Calculated properties

Au7Cu2 (space group P-31m), platinum substituting for gold (next to 6 Au and 6 Cu), 1 out of 21 by TM (remark: doubtful) -> electronic density of states near the Fermi level (within about 0.4 eV) 0.260 states/eV per atom
Hf4Co7Ge6 (space group Im-3m), Cd substituting for Ge, 16.7% Cd by r²SCAN -> electronic density of states near the Fermi level (within about 0.4 eV) 0.512 states/eV per atom
Au4Cu2Li3 (space group C2/m) by vdW-DF3-opt1 -> electronic density of states near the Fermi level (within about 0.4 eV) 0.253 states/eV per atom
BaSrMn2O5 (space group P4/mmm) by GGA-PBEsol (remark: not the ground state) -> electronic density of states near the Fermi level (within about 0.4 eV) 0.273 states/eV per atom, spin polarization ratio near the Fermi energy 30.46 %, highest spin moment of any atom 3.190 μB
AsCo4Sb3 (space group Pmm2), neutral native arsenic interstitial, 32-atom supercell by GGA-PBEsol (remark: doubtful: a label or description may not fit the structure that was computed) -> electronic density of states near the Fermi level (within about 0.4 eV) 0.673 states/eV per atom
LaO4Pd2 (space group I41/a), neutral native oxygen interstitial, 28-atom supercell by r²SCAN -> electronic density of states near the Fermi level (within about 0.4 eV) 0.510 states/eV per atom
La2Ni3P4 (space group P-4m2) by DFT-LDA -> electronic density of states near the Fermi level (within about 0.4 eV) 0.410 states/eV per atom
PdScY (space group Pnma), cobalt substituting for palladium, 1 out of 8 by HISS -> electronic density of states near the Fermi level (within about 0.4 eV) 0.781 states/eV per atom
Sc3S4 (space group I4/mmm), neutral Sc vacancy (site 2 of 2), 35-atom cell by TM -> electronic density of states near the Fermi level (within about 0.4 eV) 0.177 states/eV per atom
BrS23Ta12 (space group P31m) by HSE06+D3(BJ) -> electronic density of states near the Fermi level (within about 0.4 eV) 0.455 states/eV per atom
AsIrZr (space group P31m), neutral arsenic vacancy defect (next to 6 Ir and 3 Zr), 27-atom supercell by rMGGAC -> electronic density of states near the Fermi level (within about 0.4 eV) 0.402 states/eV per atom
HfPd9Sn2 (space group P4/mmm), zinc substituting for tin, 1 out of 4 by WC -> electronic density of states near the Fermi level (within about 0.4 eV) 0.462 states/eV per atom